isolated neutral Al–Nb atom pair, CM-frame energies, classical scattering off the repulsive wall of the lowest electronic state found; scalar-relativistic CCSD(T) (remark: not checked against measurements; less sure, as one determinant describes the pair poorly); transport cross-section σtr at E = 100 eV 3.77 Å²; transport cross-section σtr at E = 300 eV 2.18 Å²; transport cross-section σtr at E = 1000 eV 1.04 Å²; transport cross-section σtr at E = 3000 eV 0.494 Å²
Si-terminated IrSi(011) with one Ir atom 0.8 Å below the surface replaced by As, off-site relaxation of As, indices for a cell with b < a < c; r2SCAN+rVV10 on rescaled rev-vdW-DF2 geometries (remark: the same calculation in rev-vdW-DF2 missed its lab check on pure metals; metastable, as the impurity lies lower away from the site); substitution energy E_sub with AsH₃ gas minus 3/2 H₂ as the As reservoir and solid Ir as the Ir reservoir 0.40 eV
gaseous HfCl2(NH3), name: amminedichlorohafnium; r2SCAN-D4//ωB97X-D3(BJ) (remark: not checked against measurements); ionisation energy (vertical) 6.33 eV; adiabatic ionisation potential (AIP) 5.67 eV; vertical electron affinity EA_v 0.56 eV; adiabatic electron affinity EA_ad 0.57 eV; vertical detachment energy of the anion 0.75 eV
anatase titania [I4₁/amd, No. 141], Fe-for-Ti substitution, charge +2, spin 2, about Cs symmetry, nucleus: O with 3 Ti at 1.91 to 2.00 Å, 4.28 Å from the atom with the most spin, mean of 2 alike; r2SCAN on HSE06 geometries (remark: a lower, rearranged state exists); nuclear quadrupole coupling constant of ¹⁷O -0.94 MHz; spin-up minus spin-down electron count in the atom's Voronoi cell 0.035 electrons
Ti substituting for Ni at the Σ3 (112)[1-10] symmetric tilt grain boundary in NiAl with the CsCl structure, solute concentration at the boundary of 1 atom/0.80 nm²; r²SCAN (remark: not checked against measurements); solute segregation energy to the energetically preferred site from a substitutional site in bulk NiAl (negative if bound) -0.67 eV
a-In₂O₃, In atom (bonded to 4 O at 2.04 to 2.14 Å), quenched, defect-free, sample ID 3; r²SCAN (remark: such values missed their lab check, which had only other elements; a learned potential made the glass); ¹¹⁵In quadrupolar coupling constant C_Q -207 MHz; EFG asymmetry parameter η 0.61
β-gallia, Be-for-Ga substitution, tetrahedrally coordinated Ga site, charge state -1, free-carrier scattering neglected, defect concentration 1 × 10²⁰ cm⁻³, directionally averaged; r2SCAN + T-matrix and Boltzmann transport (remark: this method missed its lab check on dopants that give free carriers; the defect's scattering is probably a little low; the change in the bonds probably reaches beyond the atoms calculated); phonon thermal conductivity at 300 K with defect-induced force-constant changes but no mass difference 17.2 W/(m K)
monoclinic hafnium dioxide [P2₁/c, No. 14], Ni at an interstitial site, charge +1, spin 1/2, about Ci symmetry, nucleus: Ni with 4 O at 1.98 to 1.99 Å and 2 Hf at 2.47 to 2.48 Å, part of the defect and with the most spin; HSE06 (remark: transition-metal guests' couplings missed their lab check; much of the isotropic part may be the PAW potential's error; the orbital term is left out, and may be large); smallest-magnitude principal value of the ⁶¹Ni hyperfine tensor 36.5 MHz; principal component of A(⁶¹Ni) with the second-largest absolute value 48.2 MHz; largest-magnitude eigenvalue of the nickel-61 hyperfine coupling tensor 299 MHz; core-polarization contribution to the ⁶¹Ni isotropic hyperfine coupling constant 84.1 MHz
bare Si(100) in the p(2×2) buckled-dimer reconstruction, Cl atom (bonded to B; one of 3 alike) of intact adsorbed BCl3, at a coverage of 0.85/nm²; r2SCAN on r2SCAN+rVV10 geometries (remark: at best metastable, as a reacted form is lower); ground-state Bader charge of Cl -0.70 e; Bader atomic charge q(Cl) in the core-hole final state, hole charge counted 0.01 e; core-hole-induced increase in the adsorbate's Bader electron count (overestimates CT) 0.43; peak-to-peak variation of the initial-state chlorine 2p3/2 shift among like atoms 0.17 eV
Ru(acac)3* on the Ru(10-11) surface, acac: acetylacetonate; r2SCAN+rVV10//rev-vdW-DF2 (remark: the same calculation in rev-vdW-DF2 missed its lab check; close to its periodic image, so may depend on the cell's size); energy of adsorption (negative = exothermic) -6.45 eV; formation energy relative to Ru(s), CH₄(g), H₂O(g) and H₂(g) 12.46 eV
4H-SiC(0001) with bilayer-height steps and H termination away from the reaction site, reaction SiHCl3(g) → SiHCl2* + Cl* (dissociative adsorption; SiHCl2 goes to the C atom and Cl to the Si atom) at an atom of a step's edge and a top atom bonded to it (bare C and bare Si), lateral cell area of 2.62 nm²; r2SCAN+rVV10 (remark: this method missed its lab check on barriers; no saddle was found; the barrier from the intact adsorbed state is unknown); activation barrier from the start of the path 0.00 eV
metallic rhodium [Fm-3m, No. 225], substitutional W impurity; r2SCAN + defect scattering theory; residual resistivity per atomic percent in the dilute limit 2.22 μΩ cm per at.%
a-InGaZnO₄, In atom (bonded to 6 O; 3.89 Å from the defect) at interstitial H (charge -1; as a hydroxyl; nearest metals In at 2.5 Å, In at 2.5 Å, In at 2.6 Å, Zn at 2.9 Å and Ga at 3.1 Å); HSE06 on r2SCAN geometries (remark: such values missed their lab check, which had only other elements; a learned potential made the glass; metals trap two of the electrons, and in HSE06 such forms are almost never as stable as charge +1; includes a lasting rearrangement of the glass); ¹¹⁵In quadrupolar coupling constant C_Q -160 MHz
the gas-phase insertion Al(CH3)2Cl + SiH2 → Al(SiH2Cl)(CH3)2; ωB97X-D3(BJ); Hirshfeld partial charge on Al in the reaction product 0.51 e; Hirshfeld partial charge on Si in the reaction product 0.15 e
bare (100) face of Si₀.₅Ge₀.₅ reconstructed into a p(2×2) pattern of tilted dimers, one impact of a neutral 25 eV Ar atom, incidence: normal, impact parameters: 0.68 Å (Ge, 4.4 Å deep) and 1.25 Å (Si, 5.8 Å deep), slab temperature: 0 K, depth origin: topmost host atom, positive downward; r2SCAN molecular dynamics (remark: the slab is thin for this impact; one trajectory, not a mean); depth of the projectile at t = 38.1 fs 1.76 Å; depth of the projectile at t = 45.3 fs 2.38 Å; depth of the projectile at t = 54.7 fs 2.94 Å; depth of the projectile at t = 94 fs 2.35 Å; depth of the projectile at t = 215.2 fs 1.13 Å; depth of the projectile at t = 359.2 fs -0.45 Å
gas-phase reaction AlMeCl2(OH2) → AlMeCl2 + H2O; a collision-limit estimate on ωB97M-V//PBE0-D3(BJ) (remark: not checked against measurements); maximum possible log10 k∞ at 200 °C, k∞ in s⁻¹ 6.3; maximum possible log10 k∞ at 300 °C, k∞ in s⁻¹ 8.1; maximum possible log10 k∞ at 400 °C, k∞ in s⁻¹ 9.4
wurtzite-type Al₀.₇₅Sc₀.₂₅N with gadolinium substituted on 12.5% of the cation sites, zero pressure, single Al₃₀Sc₁₂Gd₆N₄₈ SQS realization, uniform (no nucleation or domain walls) switching through the layered hexagonal structure; r2SCAN+rVV10 (remark: 4f levels left out); volume per cation at the transition state 23.25 Å3; c/a at the transition state 1.269; calculated bandgap energy (at the transition state) 1.81 eV
reaction of adsorbed HCl with adsorbed O to give adsorbed OH and adsorbed Cl on the (111) surface of Al₃Sc terminated by both Al and Sc; optB88-vdW//rev-vdW-DF2 (remark: the same calculation in rev-vdW-DF2 missed its lab check); activation energy relative to the separately adsorbed reactants 0.16 eV
isolated neutral Sc–Mo atom pair, energetically lowest electronic state obtained; scalar-relativistic r2SCAN; HOMO level at 1.2 Å separation -4.25 eV; HOMO level at 1.3 Å separation -3.41 eV; HOMO level at 1.4 Å separation -2.86 eV; HOMO level at 1.5 Å separation -2.52 eV; HOMO level at 1.6 Å separation -2.33 eV; HOMO level at 1.8 Å separation -3.67 eV
gas-phase reaction Hf(MeCp)Et3 → Hf(MeCp)Et2 + Et; ωB97M(2)//PBE0-D3(BJ) (remark: not checked against measurements); ΔH_diss(298 K) of the bond 308.0 kJ/mol
amorphous SiO₂ with 4.1 OH/nm², reaction O-H* + O-HfI3* → (O)2HfI2* + HI (later ligand exchange; following O-H* + HfI4 → O-HfI3* + HI; the grafted Hf is bonded to one O and one OH of the surface), lateral cell area of 1.45 nm²; RPBE//r2SCAN+rVV10 (remark: not checked against measurements; one patch of a glass that a learned potential made); ΔE to the non-interacting products (reaction energy) 0.32 eV; reaction energy including product desorption, at the best site found 0.07 eV; ΔE(ads. products), pre-desorption reaction energy 0.48 eV; desorption energy E_des (gaseous product) -0.15 eV
As-doped Si₃Ge (P-4m2, 2.08% of Si sites substituted, 7.5×10²⁰ cm⁻³), ordered alloy, periodic array of neutral dopants, site beside 2 Si and 2 Ge, at the undoped r2SCAN lattice, site symmetry mm2, no spin-orbit coupling; HSE06 on r2SCAN geometries (remark: this method missed its lab check; another form is close in energy, and other methods may prefer it; the sampled k-points may miss some valleys); electron optical effective mass (undoped host, same electron concentration, jellium background) 0.428 m_e; unscreened ωp of the jellium-compensated pristine host at equal electron concentration 1.56 eV
the reaction cyclo[CH(SiI2)CHCHCHCH]* → (Cp)* + SiI2* on Si-terminated TiSi(210) (axes b < c < a); harmonic transition-state theory on RPBE//rev-vdW-DF2 (remark: close to its periodic image, so may depend on the cell's size; the saddle is mainly another motion than the bond's breaking; further bonds break past the saddle); base-10 logarithm of the forward reaction rate constant in s⁻¹ at 200 °C 11.8; base-10 logarithm of the forward reaction rate constant in s⁻¹ at 300 °C 12.0; base-10 logarithm of the forward reaction rate constant in s⁻¹ at 400 °C 12.2
AlB2-type NbB2 [P6/mmm], r2SCAN structure; PBEsol + Boltzmann transport with a constant mean free path (remark: not checked against measurements); [ρ(B) − ρ(0)]/ρ(0) (orbital, B ⊥ J, mean of three axes, Bλ = 100 T nm) 1.0 %; [ρ(B) − ρ(0)]/ρ(0) (orbital, B ⊥ J, mean of three axes, Bλ = 1000 T nm) 24 %; orbital Δρ/ρ (B ∥ I, three-axis average, Bℓ = 100 T nm) 0.41 %; orbital Δρ/ρ (B ∥ I, three-axis average, Bℓ = 1000 T nm) 13 %
Zn_i in amorphous W₂N, atom relaxed after insertion at the largest voids, unweighted mean over sites; RPBE on r2SCAN geometries (remark: not checked against measurements; a learned potential made the glass); formation energy in the Zn-rich limit (bulk Zn reference) 0.60 eV
gas-phase dissociative ionization e⁻ + RhMeCl → RhCl + CH3⁺ + 2 e⁻; CCSD(T)//ωB97X-D3(BJ) (remark: not checked against measurements); thermochemical threshold at 0 K 12.02 eV
gaseous SiCl(OMe)3; PBE0-D3(BJ); magnitude of the dipole moment 0.05 D; E_HOMO -8.55 eV; calculated H-L gap 8.39 eV; zero-point vibrational energy 344.1 kJ/mol; molar entropy under standard conditions of pressure, 298 K 444 J/(mol K); harmonic wavenumber of the strongest infrared band 1157 cm⁻¹
Ti(NH₂)Cl₃* dissociation to Ti(NH₂)Cl₂* + Cl* on the TiN(100) surface exposing both N and Ti; r2SCAN+rVV10//rev-vdW-DF2 (remark: this method puts whole depositions too far uphill); reaction energy relative to isolated adsorbed species, without coadsorbate interactions 1.12 eV
amorphous Al₂O₃ with 7.2 OH groups/nm², Al atom (in C6H19AlN3; bonded to 3 N, and to O of the surface) of reacted Al(NMe2)3 (turned into C6H19AlN3 (with H from the slab, on Al and O)), at a coverage of 0.90/nm²; HSE06 ΔSCF on r2SCAN+rVV10 geometries (remark: not checked against measurements; one small patch, and a learned potential made the glass; the surface is metastable, as it has a lower form; other products may be lower); core-level Al 2p3/2 binding-energy shift (relative to Al bonded to 3 N in gaseous Al(NMe2)3) 0.56 eV
monoclinic (P21/c) HfO2 with Sn on 6.25% of the cation sites, clamped to the polar phase's (111) plane at -2% biaxial strain, in its own lowest orientation, one quasi-random Hf30Sn2O64 cell; r2SCAN+rVV10 (remark: the monoclinic phase is strongly distorted); crystal volume per cation-sublattice site 34.14 Å3; half the trace of the in-plane stress tensor (tensile positive) -4.3 GPa
aq. reaction forming H₃PO₄ plus BF(OH)₂ from HF plus P(O)(OH)₂(OB(OH)₂), in pure water, 1 M undissociated molecules, continuum solvation only; ωB97M-V/C-PCM//B3LYP-D4 (remark: ωB97M-V favors borates' fluorination far too much, to judge by measurements); free energy of reaction ΔGr (T = 25 °C) -28.8 kJ/mol
gas-phase reaction Si(OMe)3(OCH2CF3) → Si(OMe)3 + OCH2CF3; a collision-limit estimate on ωB97M-V//PBE0-D3(BJ) (remark: not checked against measurements); maximum possible log10 k∞ at 200 °C, k∞ in s⁻¹ -38.4; maximum possible log10 k∞ at 300 °C, k∞ in s⁻¹ -28.1; maximum possible log10 k∞ at 400 °C, k∞ in s⁻¹ -20.9